{"compound": "ordered TiGa1.5Al0.5", "space_group": "Cmmm, #65", "method": "r2SCAN", "enthalpy of formation [eV per atom]": -0.48}
{"compound": "Dy2Ni3Si5", "space_group": "Ibam", "method": "r2SCAN", "enthalpy of formation [eV per atom]": -0.82}
{"compound": "Rb24Pb7RuF48", "space_group": "P-1, #2", "method": "r2SCAN", "remark": "the magnetic order is undecided", "magnetic moment [μB/atom]": 0.00}
{"compound": "Gd5Sb3", "space_group": "P6_3/mcm, #193", "method": "r2SCAN+rVV10", "largest atomic magnetic moment [μB]": 7.55, "μ0M [T]": 1.98, "magnitude of the spin polarisation P at the Fermi energy [%]": 3, "ferromagnetic stabilization energy relative to the lowest competing magnetic order [meV per magnetic atom]": 23}
{"compound": "ScSnO2", "space_group": "R-3m, #166", "system": "neutral O vacancy defect", "method": "r2SCAN", "change in total cell magnetization due to one vacancy [μB]": 0.00}
{"compound": "Y8Sc23TiO48", "space_group": "P2, #3", "method": "r2SCAN", "remark": "the magnetic order is undecided", "largest atomic magnetic moment [μB]": 0.65, "μ0M [T]": 0.01, "ferromagnetic stabilization energy relative to the lowest competing magnetic order [meV per magnetic atom]": 0.0}
{"compound": "TaV15Si8O56", "space_group": "R3", "method": "r2SCAN", "enthalpy of formation [eV per atom]": -2.60}
{"compound": "ScNi2Ge3", "space_group": "I4/mmm, #139", "method": "r2SCAN", "compression modulus [GPa]": 93}
{"compound": "Ni15RhSi8O32", "space_group": "P-1, #2", "method": "r2SCAN+U", "largest atomic magnetic moment [μB]": 1.71, "μ0M [T]": 0.00, "ferromagnetic stabilization energy relative to the lowest competing magnetic order [meV per magnetic atom]": -3}
{"compound": "Zn2AuAlS4", "space_group": "I-42m, #121", "method": "r2SCAN", "ε(0)": 10.1}
{"compound": "SrCaNi", "space_group": "P2_1/m, #11", "method": "r2SCAN+rVV10", "magnetic moment [μB/atom]": 0.00}
{"compound": "InGe2Sb", "space_group": "I-42d", "method": "r2SCAN+rVV10", "enthalpy of formation [eV per atom]": 0.08}
{"compound": "chalcopyrite AgInTe2", "method": "QSGW", "calculated bandgap energy [eV]": 1.34, "experiment": "band gap = 1.0 eV (bulk)"}
{"compound": "RhInSb", "space_group": "F-43m, #216", "method": "r2SCAN", "shear modulus μ [GPa]": 31, "Young's modulus [GPa]": 84}
{"compound": "InGe3Bi", "space_group": "P2_1/m, #11", "method": "r2SCAN+rVV10", "volume [Å3/atom]": 23.6}
{"compound": "Na2MnSnO4", "space_group": "P2/m, #10", "method": "r2SCAN+U", "compression modulus [GPa]": 104}
{"compound": "antifluorite Na2S", "space_group": "Fm-3m", "method": "HSE06", "calculated min. direct gap [eV]": 3.57}
{"compound": "(102)-oriented Zn8In8Al7BO32 surface", "space_group": "Fmm2, #42", "method": "r2SCAN", "surface energy [J/m2]": 1.30}
{"compound": "Sc2GeS", "space_group": "I4_1/amd, #141", "method": "r2SCAN", "shear modulus μ [GPa]": 59, "Young's modulus [GPa]": 146}
{"compound": "FeCo4", "space_group": "I4/m, #87", "method": "r2SCAN", "magnetic moment [μB/atom]": 2.01, "experiment": "Fe0.2Co0.8 (alloy): saturation moment per atom = 1.95 μB"}
{"compound": "Ba4ZrN4", "space_group": "P-1, #2", "method": "r2SCAN", "enthalpy of formation [eV per atom]": -1.01}
{"compound": "Ba2PbO4", "space_group": "Pbam", "method": "DD-r2SCANH with spin-orbit coupling", "DD-r2SCANH minimum direct gap minus fundamental gap [eV]": 0.26}
{"compound": "(017)-oriented La3Ni4Si4 surface", "space_group": "Immm, #71", "system": "slab: large", "method": "RPBE", "E_ads(O) from RPBE [eV]": -1.91}
{"compound": "TaNi9Sb2", "space_group": "P4/mmm", "method": "r2SCAN", "enthalpy of formation [eV per atom]": -0.17}